{"formula": "a parallel bilayer of WSe2 sliding from AbA BcB to AbA CaC stacking", "case": "under a vertical pressure of 0.5 GPa, sites lettered from the bottom, anions in capitals", "xc": "r²SCAN+rVV10", "remark": "not checked against measurements", "shear domain-wall energy per unit length in the FK model [eV/nm]": 0.995, "tensile DW energy (FK model) [eV/nm]": 1.570, "tensile domain-wall width w from the Frenkel-Kontorova (FK) model [nm]": 6.36}
{"formula": "bilayer HfS₂ in antiparallel alignment as it slides from the AbC AcB to the AbC BaC configuration", "case": "in-plane lattice strained -2% along both axes, site letters run upward, cations lowercase and anions uppercase", "xc": "optB86b-vdW", "remark": "not checked against measurements; sensitive to the choice of valence shells", "shear domain-wall energy per unit length in the FK model [eV/nm]": 0.665, "tensile DW energy (FK model) [eV/nm]": 1.058, "tensile domain-wall width w from the Frenkel-Kontorova (FK) model [nm]": 7.78}
{"formula": "a bilayer of α-In2Se3 (fourfold side down) on α-In2Se3 (fourfold side up) sliding from AcBbA BcCaB to AcBbA CaAbC stacking", "case": "at -1% biaxial strain, sites lettered from the bottom, anions in capitals", "xc": "rev-vdW-DF2", "remark": "not checked against measurements; a layer's own planes slip at some shifts, so it may keep its form only by symmetry; sensitive to the choice of valence shells", "shear domain-wall energy per unit length in the FK model [eV/nm]": 0.618, "tensile DW energy (FK model) [eV/nm]": 1.140, "tensile domain-wall width w from the Frenkel-Kontorova (FK) model [nm]": 6.58}
{"formula": "bilayer HfSe₂ in antiparallel alignment as it slides from the AbC AcB to the AbC BaC configuration", "case": "out-of-plane pressure of 1 GPa, stacking labeled bottom to top, anions in uppercase", "xc": "optB86b-vdW", "remark": "not checked against measurements; sensitive to the choice of valence shells", "shear domain-wall energy per unit length in the FK model [eV/nm]": 0.778, "tensile DW energy (FK model) [eV/nm]": 1.219, "tensile domain-wall width w from the Frenkel-Kontorova (FK) model [nm]": 5.77}
{"formula": "a bilayer of α-In2Se3-type In2S3 (fourfold side down) on α-In2Se3-type In2S3 (fourfold side up) sliding from AcBbA BcCaB to AcBbA CaAbC stacking", "case": "sites lettered from the bottom, anions in capitals", "xc": "rev-vdW-DF2", "remark": "not checked against measurements; a layer's own planes slip at some shifts, so it may keep its form only by symmetry; sensitive to the choice of valence shells", "shear domain-wall energy per unit length in the FK model [eV/nm]": 0.703, "tensile DW energy (FK model) [eV/nm]": 1.241, "tensile domain-wall width w from the Frenkel-Kontorova (FK) model [nm]": 6.33}
{"formula": "bilayer PtS₂ in antiparallel alignment as it slides from the AbC AcB to the AbC BaC configuration", "case": "out-of-plane pressure of 1 GPa, stacking labeled bottom to top, anions in uppercase", "xc": "optB86b-vdW", "remark": "not checked against measurements; sensitive to the choice of valence shells", "shear domain-wall energy per unit length in the FK model [eV/nm]": 1.065, "tensile DW energy (FK model) [eV/nm]": 1.773, "tensile domain-wall width w from the Frenkel-Kontorova (FK) model [nm]": 4.26}
{"formula": "bilayer SnS₂ in antiparallel alignment as it slides from the AbC AcB to the AbC BaC configuration", "case": "in-plane lattice strained -2% along both axes, site letters run upward, cations lowercase and anions uppercase", "xc": "rev-vdW-DF2", "remark": "not checked against measurements; sensitive to the choice of valence shells", "shear domain-wall energy per unit length in the FK model [eV/nm]": 0.748, "tensile DW energy (FK model) [eV/nm]": 1.228, "tensile domain-wall width w from the Frenkel-Kontorova (FK) model [nm]": 6.19}
{"formula": "bilayer of α-In2Se3-type Ga2Se3 (fourfold side up) on α-In2Se3-type Ga2Se3 (fourfold side down) sliding from AbBcA BaCcB to AbBcA CbAaC stacking", "case": "stacking listed bottom to top, anions in uppercase", "xc": "r²SCAN+rVV10", "remark": "not checked against measurements", "shear domain-wall energy per unit length in the FK model [eV/nm]": 0.732, "tensile DW energy (FK model) [eV/nm]": 1.320, "tensile domain-wall width w from the Frenkel-Kontorova (FK) model [nm]": 7.44}